## a-LaAlO₃, reaction Al-O + NH3 → Al-NH2 + H-O of one molecule with one Al-O bond, mean over 3 typical bonds
rev-vdW-DF2 on r²SCAN+rVV10 geometries results
remark: the same calculation in r2SCAN+rVV10 missed its lab check on reaction energies; a learned potential made the glass; the search is unsure in glasses with a metal; at some sites the attacked bond doesn't fully break; at some sites the search may have missed a lower form; at some sites it includes a lasting rearrangement of the glass
reaction energy relative to the gas-phase molecule and the pristine glass (negative = exothermic): 1.57 eV

## NHNH(a) → NHN(a) + H(a) on the Rh(100) facet
r²SCAN+rVV10//rev-vdW-DF2 results
remark: not checked against measurements
reaction energy relative to isolated adsorbed species, without coadsorbate interactions: 0.07 eV

## F-terminated m-ZrO₂(-111) (18.0 F nm⁻²), ligand transfer F* + AlCl(CH3)2 → Cl* + AlF(CH3)2, which hands Cl to a top Zr atom (originally bonded to 5 F and 3 O; already with 2 Cl in place of as many F), 1.33 nm² cell
RPBE//r²SCAN+rVV10 results
remark: not checked against measurements; the ligand ends on another atom; the starting surface has a lower form; the surface is metastable, as it has a lower form
energy of the separated products relative to the most strongly bound state found: 0.08 eV

## reaction Al(CH3CH(CH2)CH3)(Me-amd)* → Al(Me-amd)* + CH3CH(CH2)CH3* on Al-terminated NiAl(100), Me-amd: N,N'-dimethylacetamidinate
r²SCAN+rVV10//rev-vdW-DF2 results
remark: this method puts whole depositions too far uphill
reaction energy relative to isolated adsorbed species, without coadsorbate interactions: 0.00 eV

## Si₃H₈* → SiH₃SiH₂SiH₂* + H* step on Si-terminated t-MoSi₂(112) at a N(CH₃)₂ precoverage of 4.0 nm⁻², 1.24 nm² cell
rev-vdW-DF2 results
remark: not checked against measurements
reaction energy relative to isolated adsorbed species, without coadsorbate interactions: -0.45 eV

## CH₂NH* → CHNH* + H* step on a θ-CuAl₂(101) slab with mixed Al/Cu termination
r²SCAN+rVV10//rev-vdW-DF2 results
remark: not checked against measurements
reaction energy relative to isolated adsorbed species, without coadsorbate interactions: 0.26 eV

## the reaction NH* + O* → OH* + N* on Ir(100)
optB88-vdW//rev-vdW-DF2 results
remark: not checked against measurements
reaction energy relative to isolated adsorbed species, without coadsorbate interactions: 0.26 eV

## a-GeSe₂, reaction Ge-Se + H2S → Ge-SH + H-Se of one molecule with one Ge-Se bond, at one 2.39 Å bond picked as typical, with the attacked Ge bonded to 4 Se, and the leaving Se to 2 Ge at an angle of 80° to the bond
PBE0-D3(BJ) on r²SCAN+rVV10 geometries results
remark: the same calculation in r2SCAN+rVV10 missed its lab check on reaction energies; a learned potential made the glass
reaction energy relative to the gas-phase molecule and the pristine glass (negative = exothermic): 0.32 eV

## amorphous InGaZnO4, reaction Zn-O + HBr → Zn-Br + H-O of one molecule with one Zn-O bond, at one 1.97 Å bond picked as typical, with the attacked Zn bonded to 4 O, and the leaving O to 1 Zn, 1 Ga and 2 In at angles of 104°, 106° and 112° to the bond
r²SCAN+rVV10 results
remark: this method missed its lab check on reaction energies; a learned potential made the glass; other bonds change too; the search is unsure in glasses with a metal; the molecule falls apart with no barrier; includes a lasting rearrangement of the glass
reaction energy relative to the gas-phase molecule and the pristine glass (negative = exothermic): 0.91 eV

## clean (111) surface of silicon in its 2×2 adatom reconstruction, reaction Sb(CH3)3(g) → Sb(CH3)2* + CH3* (dissociative adsorption; Sb(CH3)2 goes to the Si rest atom and CH3 to the Si adatom) at an adatom and the nearest rest atom (bare Si and bare Si), 1.54 nm² cell
HSE06-D3(BJ)//r²SCAN+rVV10 results
remark: not checked against measurements
reaction energy from separated reactants to product: -2.96 eV

## reaction dmap* → CH3N(CH3)CH2C(CH3)O* + H* on Ni-terminated δ-Ni2Si(100) (axes b < a < c) precovered with 15.3 Si per nm², 1.05 nm² cell, dmap: 1-dimethylamino-2-propoxide
rev-vdW-DF2 results
remark: not checked against measurements; the surface itself rearranges
reaction energy relative to isolated adsorbed species, without coadsorbate interactions: 0.14 eV

## amorphous Hf2Si2O5N2, reaction Si-O + HBr → Si-Br + H-O of one molecule with one Si-O bond, at one 1.67 Å bond picked as typical, with the attacked Si bonded to 2 O and 2 N, and the leaving O to 2 Si at an angle of 129° to the bond
r²SCAN+rVV10 results
remark: this method missed its lab check on reaction energies; a learned potential made the glass; other bonds change too; the search is unsure in glasses with a metal
reaction energy relative to the gas-phase molecule and the pristine glass (negative = exothermic): 1.26 eV